compound; symmetry; system; theory; strain component in the direction normal to (001) [%]
In6AlP7; I-4m2; +4.5% biaxial strain in the (001) plane; DFT-LDA; -5.357
Fe₉PtPd₂; P4/mmm; -1% biaxial strain in the (001) plane; DFT (PBEsol); 1.685
MgAg₂SiS₄; I4̄; +3% biaxial strain in the (001) plane; DFT (PBEsol); -4.445
Fe₂Co₃Ni₃; P4̄m2; +1% biaxial strain in the (001) plane; DFT-LDA; -1.192
RbH8InN4; P4/n; +0.75% biaxial strain in the (001) plane; DFT (PBEsol); -0.575
CuAu-I ordered InGaAs₂; P4̄m2; +0.75% biaxial strain in the (001) plane; DFT (PBE); -0.728
Ti₂GaAl; Pmmm; -2% biaxial strain in the (001) plane; DFT (PBE); 1.860
LaAgPb5; P4/mmm; +1.5% biaxial strain in the (001) plane; DFT (PBEsol); -2.022
PbSi4Ge5; I-4m2; -2% biaxial strain in the (001) plane; r2SCAN meta-GGA; 1.441